Calculated properties

Calculations on Co impurity at the coincidence interface of (110)-oriented Mo and (0001)-oriented Ti (one solute per 1.05 nm² of interface, lattice-matched at 15:14 surface cells with a 0.4° twist, mismatch strain of 1.4% and -0.6% taken up by Ti) with RPBE (remark: not checked against measurements; an idealized interface, with no sites tried inside the Ti; the partner has distorted) yield a lowest segregation energy, referenced to a substitutional site in bulk Mo (negative values favour segregation) of -1.79 eV.
With rev-vdW-DF2, we obtain for CH₃CCH₂* → CH₃CCH* + H* on the Si/Ti-terminated C54-TiSi₂(131) surface (lattice parameters a < b < c) (remark: this method missed its lab check) an Ea from the adsorbed reactant of 0.42 eV.
Calculations on B migration by the interstitial mechanism in Pd2Si (space group P-62m) (in the fastest direction, nearly isotropic, under 1 bar each of B2H6 and H2, as if the solution stayed dilute and no compound formed) with r²SCAN+rVV10 + harmonic transition-state theory on rescaled r²SCAN geometries and vibrations (remark: not checked against measurements) yield a common logarithm of the permeability coefficient in atoms per metre per second at 100 °C of -1.5.
With ωB97M-V/SMD//B3LYP-D4, we obtain for the second intermediate in the aqueous oxidation of the Ge-Ge bond of Ge(OH)F2-GeH3 (a cluster model of germanium) by peracetic acid (3 further explicit waters, etchant at 1 mol/L, multistep oxidation; at this point: with the bond broken and nothing in its place) an IAO atomic charge at the Ge centre of 0.95 e and an IAO-derived partial atomic charge on the Ge being displaced of 0.83 e.